Simulation summary

At the RPBE//rev-vdW-DF2 level, CO adsorbed on Si-terminated CoSi2(111) precovered with 16.1 Si per nm² (1.12 nm² cell) (remark: the same calculation in rev-vdW-DF2 missed its lab check on clean surfaces) shows an adsorption energy E_ads (negative = bound) of 0.13 eV and a ΔE_ads relative to the clean surface (positive = weaker adsorption) of 1.29 eV.

At the rev-vdW-DF2//r2SCAN+rVV10 level, MoCl5 adsorbed on a full inhibitor layer of aniline (bound by aniline → C6H6N* + H*; 4.5 per nm²), less one molecule per cell, on clean (001) surface of C54-type TiSi₂ (simulation cell cross-section 1.57 nm²) (remark: not checked against measurements; the slab has a lower form) shows an energy of molecular adsorption, with negative values meaning bound of -1.98 eV.

According to DFT (r2SCAN), a free-standing 0.67 nm thick (110) film of W (Im-3m) (3 atomic layers, 300 K, current along [001]) (remark: not checked against measurements) has a ballistic-limit G/W (chemical potential shift Δμ = -0.2 eV) of 13.3 G₀/nm, a ballistic-limit G/W (chemical potential shift Δμ = -0.1 eV) of 12.1 G₀/nm, a ballistic-limit G/W (chemical potential shift Δμ = +0.1 eV) of 10.8 G₀/nm and a ballistic-limit G/W (chemical potential shift Δμ = +0.2 eV) of 10.9 G₀/nm.

According to B2GP-PLYP-D3(BJ)//ωB97X-D3(BJ), the gas-phase dissociation B(CH2Ph)Cl2 → BCl2 + CH2Ph (remark: not checked against measurements; spin-contaminated) has a bond dissociation energy (BDE) at 0 K of 4.05 eV.

According to r2SCAN+rVV10, pseudomorphic Ag on bare TiC(100) (2 monolayers) has a vacuum level relative to the Fermi level of 3.65 eV, a minimum first-layer–substrate C distance of 2.20 Å, an atoms-in-molecules (AIM) charge per atom of the first layer of 0.02 e, a magnitude of the Hirshfeld spin population N↑ − N↓ per atom in the top layer of 0.00 μB and an εd − EF (top layer) of -4.37 eV.

At the r2SCAN+rVV10 level, the reaction GeH4(g) → GeH3* + H* (dissociative adsorption) at the two atoms of one dimer (bare Ge and bare Ge) on bare Ge(001)-(2×1) surface, biaxial strain −1.5% (periodic surface cell, 2.48 nm²) (remark: not checked against measurements) shows a binding energy before reaction (negative if bound) of -0.39 eV and a product energy referenced to the separated reactants of -1.66 eV.

At the ωB97M(2)//PBE0-D3(BJ) level, the gas-phase reaction CoCl2(PH3) → CoCl2 + PH3 (remark: this method missed its lab check) shows a bond dissociation enthalpy at 298 K of 63.2 kJ/mol.

At the transition-state theory on rev-vdW-DF2//r2SCAN+rVV10 level, the reaction O-H* + butanal → O-(butanal·H)* on non-crystalline SiO₂ with 4.1 surface OH groups per square nanometer (10 Pa gas pressure, 1.45 nm² cell) (remark: this method missed its lab check on sticking probabilities; one patch of a glass that a learned potential made; the product can fall back, so it assumes a further step that takes 1 s; the slab has a lower form) shows a log10 of the net rate per site in s⁻¹ at 150 °C, for this reaction in the absence of competing ones of -8.0, a log10 of the net rate per site in s⁻¹ at 250 °C, for this reaction in the absence of competing ones of -9.3, a log10 of the net rate per site in s⁻¹ at 350 °C, for this reaction in the absence of competing ones of -10.1 and a log10 of the net rate per site in s⁻¹ at 450 °C, for this reaction in the absence of competing ones of -10.7.

At the G0W0 from r2SCAN + r2SCAN relaxation energies level, a tungsten substitutional on aluminum (WAl) in aluminum nitride (remark: spin-orbit coupling matters here, and is left out; less sure for a partly filled d or f shell; the host's gap may be too narrow; not converged with the cell's size; not checked against measurements) shows an acceptor level (0/−) above Ev of 5.07 eV.

At the CCSD(T)//ωB97X-D3(BJ) level, the gas-phase dissociative ionization e⁻ + RuCl(NH2) → RuCl⁺ + NH2 + 2 e⁻ (remark: not checked against measurements) shows a 0 K thermochemical limit for the reaction of 11.31 eV.

At the LAK on r2SCAN geometries level, an O atom (bonded to 4 Zn; 3.52 Å from the defect) at interstitial H (charge -1; as a hydroxyl; nearest metals Zn at 2.2 Å, Zn at 2.4 Å, Zn at 2.4 Å, Zn at 2.4 Å and Zn at 2.4 Å) in In-Zn-O in the amorphous phase (In:Zn at. ratio 1:3) (remark: such values missed their lab check; a learned potential made the glass; it may ionize in a larger cell; metals trap two of the electrons, and in HSE06 such forms are almost never as stable as charge +1) shows a ¹⁷O quadrupole coupling C_Q (eQV_zz/h) of 1.59 MHz.

At the r2SCAN ΔSCF level, a hydrogen–vacancy defect pair (Hᵢ–Vac_C) in 4H-silicon carbide (P6₃mc, hexagonal) (4H polytype, charge +3, on the C site with 4 Si at 1.89 Å, atom: C with 4 Si at 1.82 to 1.94 Å, 3.1 Å from the defect) (remark: such values missed their lab check) shows a C 1s binding energy shift with respect to the corresponding site in the pristine bulk of 1.45 eV, a C 1s core-level binding energy shift relative to the average over C sites in the perfect crystal of 1.48 eV, a C 1s initial-state CLS vs. the equivalent site in defect-free bulk of 1.55 eV and a core-hole screening component of the carbon 1s XPS chemical shift vs. the same crystallographic site in the defect-free crystal of -0.10 eV.

At the r2SCAN+rVV10 level, hexafluoroacetylacetone (enol) adsorbed on hydroxylated α-Al2O3(0001), with 15.3 bridging OH per nm² (associative (non-dissociative) adsorption at 0.73 nm⁻²) (remark: not checked against measurements; at best metastable, as a reacted form is lower in r2SCAN+rVV10) shows an adsorption energy (negative if bound) of -0.87 eV.

According to r2SCAN-D4//PBE0-D3(BJ), the gas-phase reaction Ta(NtBu)(NEt2)3 + SiH4 → Ta(NtBu)H(NEt2)2 + SiH3(NEt2) (remark: not checked against measurements) has a 298 K reaction enthalpy of 54.3 kJ/mol.

At the LAK + defect scattering theory level, Si vacancy in HfSi (Pnma) (remark: not checked against measurements; only the initial slope, as a whole at.% may add far less; spin-orbit coupling would change it) shows a Δρ0,avg/c in the dilute limit of 98.0 μΩ cm per at.%.

According to rev-vdW-DF2, Mo(NH3)(CO)3 adsorbed on Mo/N-terminated β-Mo2N(001) has a net Bader charge of the adsorbate of -2.03 e, a ΔΦ_ads at an area of 1.08 nm² per adsorbate of -0.79 eV and a highest adsorbate normal-mode frequency (harmonic approximation) of 3446 cm⁻¹.

At the PBEsol + transition-state theory with r2SCAN vibrations level, an aluminum vacancy defect (VAl) in AlCu (C2/m, monoclinic) (beta = 125°) (remark: the same calculation in r2SCAN missed its lab check on diffusion in compounds; its lowest form is Cu vacancy plus Cu on Al's site; the path runs obliquely to this direction) shows a log10 of the defect diffusion coefficient along the c axis in cm²/s at 300 °C of -11.6.

According to DFT (r2SCAN), a Ga atom (bonded to 4 O at 1.81 to 1.87 Å) in amorphous InGaZnO₄ with a low mass density of 5.24 g cm⁻³ (melt-quench model no. 7, without defects) (remark: such values missed their lab check; a learned potential made the glass) has a ⁷¹Ga C_Q of -17.1 MHz and an asymmetry parameter η of the electric field gradient tensor of 0.88.

At the ωB97M-V//ωB97X-D3(BJ) level, the gas-phase dissociation acac⁺ (rearranged) → CH3CCHC(O)CH3⁺ + O (parent molecule: the neutral radical of the acetylacetonato ligand) (remark: not checked against measurements) shows a ΔE of dissociation at 0 K of 4.61 eV.

At the ωB97M-V//ωB97X-D3(BJ) level, gaseous TaF2Cl3 (name: trichlorodifluorotantalum) (remark: not checked against measurements) shows a vertical IP of 12.46 eV, an adiabatic ionization energy (AIE) of 10.72 eV, an EA (vertical) of 1.62 eV, an adiabatic electron affinity (AEA) of 2.44 eV and a vertical detachment energy of the anion of 2.93 eV.

At the HISS level, vacant O site near the boundary between non-crystalline Al₂O₃ and non-crystalline InGaZn₄O₇ (distance from interface 1 into the amorphous Al₂O₃: 1.9 Å) (remark: one site in one model; shallow levels aren't counted; a lower structure may be missing) shows a q for E_VBM ≤ EF ≤ E_CBM in a-InGaZn₄O₇ of 2 e.

According to PBE0-D3(BJ)/SMD//B3LYP-D4, the Si–H cleavage reaction of SiF₃-H with OH⁻ in water (with 3 extra explicit water molecules and 1 M etchant, via an associative route other than the lowest route identified) (remark: this method missed its lab check; rough, as a constrained structure stands in for a saddle) has a ΔG‡ at 25 °C (maximum rise in G from the reactants or any prior minimum) of 92.1 kJ/mol.

At the a collision-limit estimate on r2SCAN-D4//PBE0-D3(BJ) level, the gas-phase reaction WO2Cl2 → WO2Cl + Cl (remark: not checked against measurements) shows a log10 k∞ (s⁻¹), upper bound, 200 °C of -32.8, a log10 k∞ (s⁻¹), upper bound, 300 °C of -24.1 and a log10 k∞ (s⁻¹), upper bound, 400 °C of -17.9.

At the LAK on r2SCAN geometries level, an In atom (bonded to 5 O and 1 H; to 5 O without the defect; 1.92 Å from the defect) at interstitial H (charge -1; as H on metal; nearest metals In at 1.8 Å, In at 1.9 Å, Ga at 2.8 Å, Ga at 3.2 Å and In at 3.5 Å) in In-Ga-O in the amorphous phase (In:Ga at. ratio 3:1) (remark: such values missed their lab check, which had only other elements; a learned potential made the glass; usually not the lowest form at this charge) shows a C_Q(¹¹⁵In) of 302 MHz.

According to r2SCAN+rVV10, layered hexagonal (held flat) AlN with Nd on 33.3% of the cation sites (stress-free, one quasi-random Al32Nd16N48 cell) has a mean Bader charge on Al atoms of 2.47 e, a mean Bader charge on Nd atoms of 1.85 e and a mean Bader charge on N atoms of -2.26 e.

At the DFT (r2SCAN) level, an In atom (with a share of the trapped electrons; neighbours O at 2.18, 2.19, 2.25, 2.26 and 2.63 Å; nearest metal In at 2.81 Å; 2.8 Å from the defect) at interstitial H (charge -1; as a hydroxyl; nearest metals In at 2.5 Å, Zn at 2.7 Å, In at 2.7 Å, In at 2.8 Å and In at 3.1 Å) in amorphous indium gallium zinc oxide with an atomic ratio of In:Ga:Zn = 3:1:1 (remark: not checked against measurements; a learned potential made the glass; it may ionize in a larger cell; metals trap two of the electrons, and in HSE06 such forms are almost never as stable as charge +1; includes a lasting rearrangement of the glass; without the cell's charged background, about 0.2 eV higher per unit of positive charge; with the core hole its sign may differ) shows an initial-state In 1s core-level binding energy shift relative to the In average in the defect-free film of 0.29 eV and an initial-state In 1s core-level binding energy shift relative to the same atom in the defect-free structure of 0.20 eV.

According to RPBE, a lone molybdenum adatom on bare cubic-phase TaN(100) with a distorted structure (unreacted adsorbed state) (remark: the same calculation in r2SCAN+rVV10 missed its lab check; rests on an intact structure that is metastable against reacting with the surface; a soft, vacancy-free slab, unlike the real crystal) has an adsorption energy relative to the isolated gas-phase atom (positive = exothermic) of 2.61 eV.

At the LAK level, ZrCuSn (Pnma) (r2SCAN structure, axes b < a < c) shows an a-axis ρ₀λ figure of merit in the constant-mean-free-path approximation of 14.6 ×10⁻¹⁶ Ω m², a product of bulk resistivity and electron mean free path for current along b, with constant mean free path of 27.6 ×10⁻¹⁶ Ω m², a ρ₀λ product along c (constant mean free path approximation) of 29.6 ×10⁻¹⁶ Ω m² and a product of bulk resistivity and electron mean free path ρ0λ (constant λ, conductivity averaged over directions) of 21.6 ×10⁻¹⁶ Ω m².

According to CCSD(T)//ωB97X-D3(BJ), the gas-phase dissociation GaMe(AsH3) → Ga(AsH3) + CH3 (remark: not checked against measurements) has a bond dissociation energy (BDE) at 0 K of 2.63 eV.

At the r2SCAN+rVV10 level, Co on W's site beside an adatom of H in free-standing monolayer 2H-WS2 (remark: such values missed their lab check) shows a double acceptor level (−/2−) above Ev of 2.38 eV, a double acceptor level (−/2−) below Ec of -0.41 eV and a vacuum-referenced (-1/-2) charge transition level of -3.57 eV.

According to DFT (PBEsol), perovskite SrTiO₃:Hf (1 Hf_Ti per 8 f.u.) (stress-free, space group R3, pseudocubic axes a ≤ b ≤ c) (remark: not checked against measurements; omits the quantum motion that keeps real SrTiO3 non-polar; includes local shifts around the defects) has a polar displacement parallel to a averaged over titanium sites of 0.070 Å, a mean Ti polar displacement ⟨ub⟩ of 0.070 Å and a mean polar displacement Δ_Ti along c of 0.070 Å.

At the DFT (r2SCAN) level, interstitial boron (Bᵢ) in YAG (YAG) (remark: this charge state isn't settled) shows a Bader charge of the B atom in charge state -1 of -0.45 e.